formula, space group, system, method, ionization potential [eV]
ordered Hf0.5Ti0.5O2(0 0 1) surface, P2/c, 10.2 Å thin film, revPBE, 5.91